Simulation summary

crystal; system; theory; remark; result
bare MgO(100); "O atom (bonded to H and O, and to Mg of the surface; donating an H bond to O; one of 2 alike) of intact adsorbed H2O2, coverage 0.71 per nm²"; PBEsol ΔSCF on r²SCAN+rVV10 geometries; less sure, as electrons probably drifted into a level that the hole pulls down; "O 1s binding energy (referenced to the vacuum level of the adsorbate-free surface, calibrated to one measured line) 537.71 eV; ΔEB(O 1s) relative to the substrate line 3.67 eV"
α-cristobalite SiO2(101) with 4.9 single silanols per nm²; "surface O atom (bonded to H and Si, and to Ga of the adsorbate; donating an H bond to O; 0.1 Å below the adsorbate-free surface's top heavy atom) beside the adsorbed product of the step O-H* + GaMe3 → O-GaMe2* + CH4, coverage 0.61 per nm²"; HSE06 ΔSCF on r²SCAN+rVV10 geometries; "its lab check passed, but had no case like this; the product may have lower forms"; "O 1s binding energy (referenced to the vacuum level of the adsorbate-free surface, calibrated to one measured line) 539.16 eV; ΔEB(O 1s) relative to the substrate line 1.20 eV"
pristine TiN(100); O atom (bonded to 2 O) of intact adsorbed O3, coverage 0.86 × 10¹⁴ cm⁻²; RPBE ΔSCF on r²SCAN+rVV10 geometries; "its lab check passed, but had no case like this; at best metastable, as a reacted form is lower"; Fermi-referenced O 1s XPS binding energy calibrated to a single measured peak 532.80 eV
hydroxylated α-Al2O3(0001) (15.3 bridging OH/nm²); "O atom (in C8H10O2Ru; bonded to C; one of 2 alike) of the adsorbed product of the step Ru(dmbd)(CO)3 → Ru(dmbd)(CO)2* + CO (dmbd = 2,3-dimethylbutadiene), coverage 0.73 × 10¹⁴ cm⁻²"; r²SCAN ΔSCF on r²SCAN+rVV10 geometries; "its lab check passed, but had no case like this; the product may have lower forms"; "O 1s binding energy (referenced to the vacuum level of the adsorbate-free surface, calibrated to one measured line) 537.70 eV; ΔEB(O 1s) relative to the substrate line 3.46 eV; initial-state contribution to the O 1s core-level shift relative to the substrate peak 3.51 eV; relaxation contribution to the O 1s chemical shift with respect to the substrate peak -0.05 eV"
a-HfO2 (6.7 OH/nm²); "O atom (bonded to Mo; accepting an H bond from O) of intact adsorbed MoO2Cl2, coverage 0.84 × 10¹⁴ cm⁻²"; HSE06 ΔSCF on r²SCAN+rVV10 geometries; "its lab check passed, but had no case like this; one small patch, and a learned potential made the glass; less sure, as electrons probably drifted into a level that the hole pulls down"; "O 1s binding energy (referenced to the vacuum level of the adsorbate-free surface, calibrated to one measured line) 535.80 eV; ΔEB(O 1s) relative to the substrate line 1.45 eV"
bare Cu(111); O atom (bonded to C, and to Cu of the surface) of intact adsorbed acetic acid, coverage 1.14 per nm²; PBEsol ΔSCF on r²SCAN+rVV10 geometries; -; Fermi-referenced O 1s XPS binding energy calibrated to a single measured peak 532.16 eV
bare Co(0001); "O atom (bonded to 3 Co of the surface; one of 2 alike) of reacted O2 (split into 2 × O (on Co)), coverage 1.19 per nm²"; r²SCAN ΔSCF on r²SCAN+rVV10 geometries; other products may be lower; Fermi-referenced O 1s XPS binding energy calibrated to a single measured peak 529.20 eV
gaseous phosphoryl chloride (POCl3); O atom (bonded to P), single molecule in vacuum; RPBE ΔSCF on r²SCAN+rVV10 geometries; -; "O 1s binding energy (referenced to the vacuum level, calibrated to one measured line) 537.81 eV; O 1s binding energy shift relative to O bonded to 2 H in gas-phase H2O -2.09 eV"
bare Mo(110); O atom (bonded to H and C, and to Mo of the surface) of intact adsorbed CF3COOH, coverage 0.89 per nm²; PBEsol ΔSCF on r²SCAN+rVV10 geometries; its lab check passed, but had no case like this; Fermi-referenced O 1s XPS binding energy calibrated to a single measured peak 533.39 eV
hydroxylated monoclinic ZrO2(-111) surface (4.5 bridging OH/nm²); "O atom (bonded to C, and to Zr of the surface; accepting an H bond from O) of intact adsorbed hexafluoroacetylacetone (enol), coverage 0.75 × 10¹⁴ cm⁻²"; HSE06 ΔSCF on r²SCAN+rVV10 geometries; "its lab check passed, but had no case like this; at best metastable, as a reacted form is lower; a bond of the surface opens"; "O 1s binding energy (referenced to the vacuum level of the adsorbate-free surface, calibrated to one measured line) 536.26 eV; ΔEB(O 1s) relative to the substrate line 1.63 eV"
hydroxylated w-ZnO(0001) with a bridging OH coverage of 5.6 nm⁻²; "surface O atom (bonded to H and 2 Zn; accepting an H bond from N; 0.3 Å above the adsorbate-free surface's top heavy atom; one of 2 alike) beside intact adsorbed aniline, coverage 0.92 × 10¹⁴ cm⁻²"; r²SCAN ΔSCF on r²SCAN+rVV10 geometries; "the slab has an unscreened polarization field; the slab's own field lowers the top's lines by roughly 0.2 eV against the substrate's; a bond of the surface opens"; "O 1s binding energy (referenced to the vacuum level of the adsorbate-free surface, calibrated to one measured line) 534.40 eV; ΔEB(O 1s) relative to the substrate line 1.12 eV; initial-state contribution to the O 1s core-level shift relative to the substrate peak 0.09 eV"
orthorhombic Hf0.5Zr0.5O2 film between (001)-oriented tungsten electrodes, with 6.0 extra oxygen atoms per square nanometer; "added O atom (bonded to 4 W at 1.95 to 2.12 Å; in the electrode's outer plane that the polarization points away from) at interstitial O (in the electrode's outer plane that the polarization points away from) in a stack"; PBEsol ΔSCF on r²SCAN geometries; "atoms' shifts narrowly missed their lab check; one small model of the interface; the stack has a lower, rebuilt form; the oxide's binding energies are probably too high"; XPS binding energy of O 1s with respect to the Fermi level, calibrated to a single experimental line 532.36 eV
Si(001)–Si2N2O interface; mean line of the regular O atoms inside the amorphous Si2N2O in a stack; PBEsol ΔSCF on HSE06 geometries; one small model of the interface; B.E. of the O 1s photoelectron line w.r.t. Ev of Si, after calibration to one measured line 531.99 eV
clean amorphous InGaZnO4; "O atom (bonded to 2 H, and to Zn of the surface; donating an H bond to O) of intact adsorbed H2O, coverage 0.86 × 10¹⁴ cm⁻²"; r²SCAN ΔSCF on r²SCAN+rVV10 geometries; "its lab check passed, but had no case like this; one small patch, and a learned potential made the glass; at best metastable, as a reacted form is lower"; "O 1s binding energy (referenced to the vacuum level of the adsorbate-free surface, calibrated to one measured line) 539.60 eV; ΔEB(O 1s) relative to the substrate line 3.56 eV; initial-state contribution to the O 1s core-level shift relative to the substrate peak 1.64 eV; relaxation contribution to the O 1s chemical shift with respect to the substrate peak 1.92 eV"
pristine NiAl(110); O atom (bonded to H and O, and to Al of the surface) of intact adsorbed H2O2, coverage 1.08 × 10¹⁴ cm⁻²; RPBE ΔSCF on r²SCAN+rVV10 geometries; "its lab check passed, but had no case like this; at best metastable, as a reacted form is lower"; Fermi-referenced O 1s XPS binding energy calibrated to a single measured peak 533.22 eV
bare W(110); O atom (bonded to 3 W of the surface) of reacted MoOCl4 (split into Cl2Mo (on W), O (on W) and 2 × Cl (on W)), coverage 0.88 per nm²; r²SCAN ΔSCF on r²SCAN+rVV10 geometries; "its lab check passed, but had no case like this; other products may be lower"; Fermi-referenced O 1s XPS binding energy calibrated to a single measured peak 530.55 eV
hydroxylated anatase TiO2(001) surface (4.7 terminal OH/nm²); "surface O atom (bonded to H and Ti; accepting an H bond from O, donating an H bond to O; 0.1 Å below the surface's top heavy atom; O-Ti 1.84 Å; one of 3 alike)"; PBEsol ΔSCF on r²SCAN+rVV10 geometries; the real surface's full reconstruction is left out; "O 1s binding energy (referenced to the vacuum level, calibrated to one measured line) 536.95 eV; ΔEB(O 1s) relative to the substrate line 1.27 eV"
bare RuAl(110); O atom (bonded to C, and to Al and Ru of the surface) of intact adsorbed CF3COOH, coverage 1.00 per nm²; r²SCAN ΔSCF on r²SCAN+rVV10 geometries; its lab check passed, but had no case like this; Fermi-referenced O 1s XPS binding energy calibrated to a single measured peak 531.39 eV
hydroxylated bixbyite Y2O3(111) substrate with 3.1 × 10¹⁴ bridging OH groups/cm²; "O atom (in ClMoO2; bonded to Mo, and to Y of the surface; one of 2 alike) of the adsorbed product of the step O-H* + MoO2Cl2 → O-MoO2Cl* + HCl, coverage 0.52 × 10¹⁴ cm⁻²"; PBEsol ΔSCF on r²SCAN+rVV10 geometries; "its lab check passed, but had no case like this; the product may have lower forms; less sure, as electrons probably drifted into a level that the hole pulls down"; "O 1s binding energy (referenced to the vacuum level of the adsorbate-free surface, calibrated to one measured line) 535.79 eV; ΔEB(O 1s) relative to the substrate line 2.64 eV"
gaseous tricarbonyl(nitrosyl)cobalt (Co(CO)3(NO)); "O atom (bonded to C; one of 3 alike), isolated molecule"; r²SCAN ΔSCF on r²SCAN+rVV10 geometries; -; "O 1s binding energy (referenced to the vacuum level, calibrated to one measured line) 540.08 eV; O 1s binding energy shift relative to O bonded to 2 H in gas-phase H2O 0.18 eV; initial-state part of BE(O 1s) − BE(1s of O bonded to 2 H in H2O gas) 2.45 eV; O 1s BE shift due to final-state effects, referenced to O with 2 bonded H neighbors in H2O vapor -2.27 eV"
amorphous HfO2 layer between (001)-oriented TiN electrodes; "O atom (bonded to 1 Ti at 2.23 Å and 4 Hf at 2.27 to 2.52 Å; 2.2 Å into the amorphous HfO2 from the electrode's outer plane) in a stack"; PBEsol ΔSCF on r²SCAN geometries; "atoms' shifts narrowly missed their lab check; one small model of the interface; the stack has a lower, rebuilt form; the oxide's binding energies are probably too high"; XPS binding energy of O 1s with respect to the Fermi level, calibrated to a single experimental line 531.28 eV
monoclinic HfO2(010) between W(110) electrodes; mean line of the regular O atoms 3 to 5.5 Å from the metal in the monoclinic HfO2(010) in a stack; LAK ΔSCF on r²SCAN geometries; "one small model of the interface; the oxide's binding energies are probably too high"; XPS binding energy of O 1s with respect to the Fermi level, calibrated to a single experimental line 530.86 eV
Ru(0001), with a quarter layer of O in hcp hollows (2×2); "surface O atom (bonded to 3 Ru, and to Mo of the adsorbate; 0.3 Å above the adsorbate-free surface's top heavy atom) beside intact adsorbed MoO2Cl2, coverage 0.99 per nm²"; PBEsol ΔSCF on r²SCAN+rVV10 geometries; "its lab check passed, but had no case like this; at best metastable, as a reacted form is lower"; Fermi-referenced O 1s XPS binding energy calibrated to a single measured peak 530.84 eV
Si(100)-(2×1), with one OH and one H on each dimer, and every OH on the same side of the row; "O atom (in a molecule with no bond to the surface; bonded to H and C; donating an H bond to O) of intact adsorbed HCOOH, coverage 0.85 per nm²"; PBEsol ΔSCF on r²SCAN+rVV10 geometries; "at best metastable, as a reacted form is lower; less sure, as electrons probably drifted into a level that the hole pulls down"; O 1s binding energy (referenced to the vacuum level of the adsorbate-free surface, calibrated to one measured line) 538.28 eV
gaseous carbon monoxide (CO); O atom (bonded to C), single molecule in vacuum; HSE06 ΔSCF on r²SCAN+rVV10 geometries; -; "O 1s binding energy (referenced to the vacuum level, calibrated to one measured line) 542.61 eV; O 1s binding energy shift relative to O bonded to 2 H in gas-phase H2O 2.71 eV"
clean Al(111); "O atom (in C8H10O2Ru; bonded to C; one of 2 alike) of the adsorbed product of the step Ru(dmbd)(CO)3 → Ru(dmbd)(CO)2* + CO* (dmbd = 2,3-dimethylbutadiene), coverage 0.91 × 10¹⁴ cm⁻²"; PBEsol ΔSCF on r²SCAN+rVV10 geometries; "its lab check passed, but had no case like this; the product may have lower forms"; Fermi-referenced O 1s XPS binding energy calibrated to a single measured peak 532.85 eV
orthorhombic HfO2(100)/amorphous SiO2 stack; mean line of the regular O atoms inside the amorphous SiO2 in a stack; PBEsol ΔSCF on HSE06 geometries; "one small model of the interface; includes this model's interface dipole"; core-level O 1s binding energy (from the valence band maximum of orthorhombic HfO2, calibrated to one measured line) 530.27 eV
Ir(111)-(2×2)-O (θ = 1/4, fcc sites); "O atom (in CO; bonded to C) of reacted CoCp(CO)2 (split into C6H5CoO (on Ir) and CO (on Ir)), coverage 0.98 × 10¹⁴ cm⁻²"; RPBE ΔSCF on r²SCAN+rVV10 geometries; "its lab check passed, but had no case like this; other products may be lower"; Fermi-referenced O 1s XPS binding energy calibrated to a single measured peak 532.20 eV
TiN(001)/m-ZrO2(010)/TiN(001) stack with 5.5 extra O atoms per nm²; mean line of the regular O atoms 3 to 5.5 Å from the metal in the monoclinic ZrO2(010) in a stack; PBEsol ΔSCF on r²SCAN geometries; "one small model of the interface; the oxide's binding energies are probably too high"; XPS binding energy of O 1s with respect to the Fermi level, calibrated to a single experimental line 530.59 eV
pair of Ru(0001) electrodes separated by amorphous Al2O3; "O atom (bonded to 2 Al at 1.76 to 1.79 Å and 1 Ru at 2.12 Å; 2.2 Å into the amorphous Al2O3 from the electrode's outer plane) in a stack"; r²SCAN ΔSCF; "atoms' shifts narrowly missed their lab check; one small model of the interface; the stack has a lower, rebuilt form; the oxide's binding energies are probably too high"; XPS binding energy of O 1s with respect to the Fermi level, calibrated to a single experimental line 530.12 eV
gaseous hexafluoroacetylacetone (enol) (Hhfac); "O atom (bonded to H and C; donating an H bond to O), isolated molecule"; HSE06 ΔSCF on r²SCAN+rVV10 geometries; -; "O 1s binding energy (referenced to the vacuum level, calibrated to one measured line) 540.41 eV; O 1s binding energy shift relative to O bonded to 2 H in gas-phase H2O 0.51 eV"
GaAs(110) with coadsorbed OH and H, one on each first-layer Ga and As atom, respectively; "surface O atom (bonded to H and Ga, and to Hf of the adsorbate; level with the adsorbate-free surface's top heavy atom) beside the adsorbed product of the step O-H* + HfCl4 → O-HfCl3* + HCl, coverage 0.74 × 10¹⁴ cm⁻²"; r²SCAN ΔSCF on r²SCAN+rVV10 geometries; "its lab check passed, but had no case like this; the surface is metastable, as it has a lower form; the product may have lower forms"; O 1s binding energy (referenced to the vacuum level of the adsorbate-free surface, calibrated to one measured line) 536.72 eV